{"compound": "tetragonal (P42/nmc) Hf0.5Zr0.5O2 co-doped with 12.5 at.% Lu and 12.5 at.% Nb (cation basis)", "system": "stress-free, one quasi-random Hf12Zr12Lu4Nb4O64 cell", "method": "r2SCAN+rVV10", "volume per cation site [Å³]": 33.51}
{"compound": "Pca2₁ Hf0.5Zr0.5O2 with 3.12% Mg on cation sites, compensated by vacancies on 1.56% of O sites", "system": "(111) film at +1% biaxial strain, one quasi-random Zr16Hf15MgO63 cell, lowest unconstrained path found for polarization reversal in 32 formula units", "method": "r2SCAN+rVV10", "remark": "the saddle is unconfirmed", "volume per cation site (at the transition state) [Å³]": 33.62, "calculated band gap (at the transition state) [eV]": 4.59}
{"compound": "polar orthorhombic (Pca21) Hf0.5Zr0.5O2 with Ti on 6.25% of the cation sites", "system": "(111) film at -2% biaxial strain, one quasi-random Hf15Zr15Ti2O64 cell", "method": "r2SCAN+rVV10", "volume per cation site [Å³]": 32.41, "mean polar displacement of the anions from their fluorite sites [Å]": 0.302, "mean in-plane stress (positive if tensile) [GPa]": -8.6}
{"compound": "wurtzite Ga0.75Sc0.25N with Lu on 4.17% of the cation sites", "system": "stress-free, one quasi-random Ga34Sc12Lu2N48 cell", "method": "r2SCAN+rVV10", "volume per cation site [Å³]": 24.38, "c/a ratio": 1.580, "mean internal parameter u": 0.3853}